Calculated properties

| compound | system | method | remark | result |
|---|---|---|---|---|
| the gas-phase dissociative ionization e⁻ + Zr(tBu)(OMe)3 → Zr(tBu)(OMe)2⁺ + OCH3 + 2 e⁻ | - | ωB97M-V//ωB97X-D3(BJ) | not checked against measurements | thermochemical reaction threshold ΔE(0 K) 10.44 eV |
| Si vacancy near the interface of nitrided SiO2 on Si(110) | 2.7 Å into the Si from interface 1, at a site bonded to 4 Si, Fermi level at the VBM of Si, against Si | HISS | one site in one model; a nearby site is lower; a lower state of another sort isn't counted; includes a wider rearrangement of the stack; its rebonding leaves an atom further out short of a bond; not converged with the cell's size; not checked against measurements | defect formation energy E$_{f}$ for q = +2 2.70 eV; defect formation energy E$_{f}$ for q = +1 2.70 eV |
| aqueous conversion of [La(SO4)2(H2O)7]⁻ (capped square antiprismatic, singlet, ligand bound by 2 sulfuryl O) to [La(SO4)2(H2O)6]⁻ (capped square antiprismatic, singlet, ligand bound by 3 sulfuryl O) | balanced by liquid water; ligand, in any protonation state: sulfate | PBE0-D3(BJ)/SMD//B3LYP-D4 with no outer waters | not checked against measurements | ΔG°(25 °C) -4.8 kJ mol⁻¹ |
| non-crystalline In–Ga–Zn oxide with [In]:[Ga]:[Zn] = 4:2:3 | 15 O atoms (those within 4 Å of the defect) at an O vacancy with one H 2.2 Å away (charge -1; as H on metal; the missing O was bonded to 1 In, 1 Ga and 2 Zn; the metals nearest to the vacant site are Zn at 1.4 Å, Ga at 1.5 Å, Zn at 2.0 Å, In at 2.4 Å and Zn at 3.4 Å) | r²SCAN | not checked against measurements; a learned potential made the glass; it may ionize in a larger cell; metals trap two of the electrons, and in HSE06 such forms are almost never as stable as charge +1; without the cell's charged background, about 0.2 eV higher per unit of positive charge | mean initial-state ΔE$_{B}$(O 1s) relative to the same atoms with no defect -0.09 eV |
| MgO | N at the O position neighboring a missing O atom, charge 0, spin 1/2, about C2v symmetry, nucleus: Mg with 5 O at 2.02 to 2.09 Å, with the most spin, mean of 2 alike | DD-PBE0 on HSE06 geometries | - | ²⁵Mg NQCC 5.67 MHz; local spin population from Voronoi analysis 0.141 electrons |
| the reactant complex of the gas-phase reaction MoO2(acac)2 + SiH(NH2)3 → MoH(O)(OSi(NH2)3)(acac)2 | singlet; second reactant: a molecular model of a hydride on nitride; surface modeled: silicon nitride; acac: acetylacetonate | ωB97M-V//ωB97X-D3(BJ) | not checked against measurements | enthalpy relative to the separated reactants at 298 K -29.6 kJ mol⁻¹ |
| the reaction Ni(tmeda)Cl2* → NiCl2* + tmeda* on Al/Ni-terminated NiAl(110) precovered with 3.0 CH3CH(CH2)CH3 per nm² | 1.64 nm² cell, tmeda: tetramethylethylenediamine | harmonic transition-state theory on optB88-vdW//rev-vdW-DF2 | the same calculation in rev-vdW-DF2 missed its lab check on clean surfaces' barriers; the path may rise further; any barrier to entering the layer is left out; only an estimate, as no saddle converged; may be too fast, as any rise to the separated fragments isn't counted | log₁₀ of the reaction probability per gas-surface collision at 300 °C, without blocking by the layer 0.0 |
| otherwise H-passivated 3C-SiC(001)-2×1 | reaction NH2* → NH* + H* (decomposition of an adsorbed fragment; the group's H moves to a surface Si atom that is bonded to its site) at the two atoms of one dimer (Si-NH2 and bare Si), 1.52 nm² cell | rev-vdW-DF2//r2SCAN+rVV10 | r2SCAN+rVV10 missed its lab check on barriers; the reference surface relaxed to a lower form | E$_{a}$ 2.30 eV |
| beta-Si$_{3}$N$_{4}$ | Tc at the Si position, charge -2, spin 1/2, about C1 symmetry, nucleus: N with 2 Si at 1.64 to 1.65 Å and 1 Tc at 1.96 Å, 1.96 Å from the atom with the most spin | DD-PBE0 on HSE06 geometries | - | ¹⁴N Fermi contact hyperfine constant 4.71 MHz; ¹⁴N anisotropic hyperfine constant b (A∥ = a + 2b) 2.63 MHz; ¹⁴N quadrupole coupling constant e²qQ/h 0.90 MHz; local spin population from Voronoi analysis 0.051 electrons |
| Si$_{4}$O$_{5}$N$_{2}$ on (001) silicon | Si atom (bonded to 1 H at 1.48 Å, 1 N at 1.71 Å and 2 Si at 2.32 to 2.33 Å; bonded to the added H; 1.3 Å into the Si from the interface) at interstitial H (charge +1; 0.1 Å into the Si from the interface) in a stack | r2SCAN ΔSCF on HSE06 geometries | atoms' shifts narrowly missed their lab check; one small model of the interface; includes a wider rearrangement of the stack; atoms move off their sites; the frozen core made Si's shifts 12% too large in test molecules | ΔE$_{B}$(Si 2p) referenced to the mean E$_{B}$ inside the Si without the defect 0.83 eV |
| vacant O site in amorphous In$_{2}$O$_{3}$ | 180-atom sample no. 3, Fermi level at the conduction band minimum, against ½O2 | HISS | a learned potential made the glass; not checked against measurements | formation energy at the most stable site in charge state +2 2.24 eV |
| gaseous PhEt | name: ethylbenzene | G0W0@ωB97X-D3(BJ)//ωB97X-D3(BJ) | - | E$_{B}$ of occupied level 7 (numbered from the HOMO, degenerate levels grouped) 13.6 eV; E$_{B}$ of occupied level 8 (numbered from the HOMO, degenerate levels grouped) 14.4 eV; E$_{B}$ of occupied level 9 (numbered from the HOMO, degenerate levels grouped) 14.8 eV; E$_{B}$ of occupied level 10 (numbered from the HOMO, degenerate levels grouped) 15.7 eV; E$_{B}$ of occupied level 11 (numbered from the HOMO, degenerate levels grouped) 17.0 eV; E$_{B}$ of occupied level 12 (numbered from the HOMO, degenerate levels grouped) 18.9 eV |